First-principles data

| formula | system | theory | remark | transition level above valence band of amorphous Al2O3 (+1/-1) [eV] |
|---|---|---|---|---|
| oxygen vacancy with incorporated hydrogen near the interface between amorphous Al2O3 and the amorphous SiO2 beneath it | depth in a-Al2O3 = 5.2 Å, relative to interface 1 | TASK | one site in one model; includes a wider rearrangement of the stack; its depth differs with its charge; the same calculation in HSE06 missed its lab check | 4.93 |